First-principles data

| Formula | Symmetry | Method | Distance to the convex hull [meV atom⁻¹] | Mass density [g/cm3] | E_form (SOC) [eV atom⁻¹] |
|---|---|---|---|---|---|
| TlSnVBr6 | P312 | r²SCAN+U+rVV10 | 66 | 4.75 | -0.900 |